We ran r²SCAN on CsK2Rb2F5 (C2/m) (-1% uniaxial strain along [001]) and found that its longest K bond length in the first coordination shell is 2.797 Å and its avg. transverse strain ε_T is 0.350 %.